Simulation summary

compound & space group & functional & remark & me* [m0] \\
\hline
CaPdBr6 & R-3 & RPBE & doubtful & 3.04 \\
alpha-aluminum(III) oxide & - & LDA & - & 0.40 \\